{"compound": "DyTi2InGa3", "space_group": "Fmm2, #42", "method": "GGA-PBEsol", "longest distance from Ti to its first shell of neighbours [Å]": 2.857}